Calculated properties

GGA-PBE predicts that NbSi6C7 (R3m) has a mean density of states in a window of roughly ±0.4 eV centred on EF of 0.178 states/eV per atom. DFT-LDA predicts that the (110) surface of tetragonal LaC2 (I4/mmm) (11.2 Å film) has a surface energy of 0.77 J/m². PET-OMat-S (machine-learned potential) gives Sb(Te) (site 3 of 3) in ordered WSe0.5Te1.5 (P3m1, trigonal) (1 in every 12 substituted) (remark: doubtful: it includes the strain energy of another functional's geometry) an energy of substitution of 0.94 eV. r2SCAN meta-GGA predicts that Bi(As) in Ag3AsS4 (silver thioarsenate) (P-43m, cubic) (1 in every 4 substituted) has a lattice parameter a of 5.713 Å, a mean dopant-site bond length (CN = 4) of 2.570 Å and a volumetric strain based on volume per atom of 2.588 %. GGA-PBEsol gives the (110) surface of CsCl-type RuSi (Pm-3m) (8.2 Å film) a mean density of states in a window of roughly ±0.2 eV centred on EF of 0.404 states/eV per atom. GGA-PBE gives ordered Sc0.8Al0.2N (C2/m, monoclinic) a computed largest eigenvalue gap in the neighborhood of the Fermi level of 0.236 eV and a computed occupied-unoccupied gap of 0.236 eV. revPBE gives a neutral Ta vacancy in TiTaNbN3 (Pmm2) (24-atom cell, from the pure elements) (remark: doubtful: it includes the strain energy of another functional's geometry) an E_form of 2.04 eV. r2SCAN+rVV10 predicts that an atomically thin sheet of Tl2O (thallium(I) oxide) (R-3m, rhombohedral) (number of layers: 3) has an electron affinity of 3.95 eV. GGA-PBE predicts that the (11-20) surface of AgGaO2 (P3m1) (4.7 Å film) has an electron affinity of 4.99 eV. DFT-LDA gives C(N) (site 2 of 2) in TaNbN (P31m, trigonal) (1 in every 9 substituted) (remark: doubtful: it includes the strain energy of another functional's geometry) an energy of substitution of 2.13 eV. PET-OMat-S (machine-learned potential) predicts that BaHfSbBi (R3m, rhombohedral) has an elastic constant C44 of 38.45 GPa, a Poisson's ratio νH in the Hill approximation of 0.279, a speed of sound (longitudinal, polycrystalline) of 3.135 km/s, a polycrystalline transverse sound velocity of 1.736 km/s and a Debye temperature (elastic) of 178.5 K. GGA-PBEsol gives the (001) surface plane of NbS2 (niobium disulfide) (P4_2/mnm, tetragonal) (thickness t = 8.2 Å) a surface energy of 0.94 J/m². HSE06@PBE gives LuInO3 (10-11) (R-3, rhombohedral) (thickness t = 9.2 Å) an ionization potential of 6.39 eV. MACE-MPA-0 (machine-learned potential) gives NaLiCO3 (lithium sodium carbonate) (C2/m, monoclinic) a frequency of the highest optical mode at Γ in the computed cell of 1394 cm⁻¹. GGA-PBEsol predicts that the (001) surface of Ti2VC3 (Immm) (18.0 Å film) has an avg. NN distance rNN of 2.076 Å, a separation of the film's two opposite outermost atomic planes of 16.33 Å and a shortest nearest-neighbor distance of 2.002 Å. r2SCAN+D3(BJ) predicts that an atomically thin sheet of ordered Hf0.5Zr0.5S2 (C2/m, monoclinic) (1 ML) has a computed direct band gap of 1.551 eV. rSCAN predicts that cubic strontium fluoride (111) (Fm-3m, cubic) (thickness t = 16.6 Å) has a computed direct band gap of 7.292 eV. PET-OMat-S (machine-learned potential) gives Al2Cu (P-3m1, trigonal) a formation energy from the elements of -0.10 eV atom⁻¹. When Al2Cu (I4/mcm) is measured, the formation enthalpy is -9.75 kcal/mol, or -0.141 eV/atom (298 K). GGA-PBEsol gives Ta(W) in ordered W0.5Mo0.5O3 (P2_1, monoclinic) (1 in every 4 substituted) a lattice parameter a of 3.892 Å, a cell parameter along the b axis of 7.579 Å, a unit-cell parameter c of 7.621 Å, a mean dopant-site bond length (CN = 6) of 1.977 Å and a volumetric strain based on volume per atom of 1.831 %. GGA-PBEsol predicts that v(Sn)^{0} (site 2 of 4) in Sn2SiGe3 (P3m1, trigonal) (36-atom simulation cell) has an average outward displacement of the defect's nearest neighbors of -0.806 Å and a maximum host-atom displacement of 2.746 Å. PW91 predicts that ordered W0.5Mo0.5N (11-20) (P6_3/mmc, hexagonal) (thickness t = 5.7 Å) has a computed E_gap of 0.00 eV. r2SCAN+SOC predicts that H(i)^{0} in Ba2TiNbO6 (P4/mmm, tetragonal) (30-atom simulation cell, with respect to the elemental phases) (remark: doubtful: it includes the strain energy of another functional's geometry) has an E_form of 1.50 eV. CHGNet 0.3.0 (machine-learned potential) gives BaMoS3 (10-10) (P6_3/mmc, hexagonal) (thickness t = 17.3 Å) a surface energy of 0.08 J/m². GGA-PBEsol predicts that Mg(Ti) (site 3 of 3) in Ti6GaAlC2 (P4/mmm, tetragonal) (doped with 4.17% magnesium) has a lattice parameter a of 4.136 Å, a unit-cell parameter c of 8.279 Å, a mean dopant-site bond length (CN = 2) of 2.070 Å and a volumetric strain based on volume per atom of 0.373 %. DFT-LDA predicts that WGeSi (Fmm2) has a mean density of states in a window of roughly ±0.4 eV centred on EF of 0.215 states/eV per atom. GGA-PBEsol gives Li2ClF (110) (P4/mmm, tetragonal) (thickness t = 7.2 Å) (remark: doubtful: the cells may differ in a second way, such as a distortion that only some of them made, so their differences needn't come from the stated change) a computed E_gap of 6.07 eV. GGA-PBE gives the (110) surface of NbC (F-43m) (5.1 Å film) an electron work function of 3.90 eV. Experiment gives NbC (Fm-3m) a work function of 4.02 eV (298 K). GGA-PBEsol predicts that Pd2Ga9Pb (P1) (middle pair) has a pair interaction energy (negative = attractive) of -0.869 eV. GGA-PBEsol gives Zn5SSe2Te2 (R3m, rhombohedral) a hole effective mass (harmonic mean over directions) of 0.213 m0. RPBE predicts that Ba3Cd2Sb4 (C2/m) has a formation energy from the elements of -0.84 eV atom⁻¹. PBE+D3(BJ) gives a sheet of InGaSeTe (P3m1) (1 layer) (remark: doubtful) an ionization potential of 5.87 eV. PET-OMat-S (machine-learned potential) gives Al3GaAs2N2 (Fmm2, orthorhombic) a volume of 16.3 Å3/atom.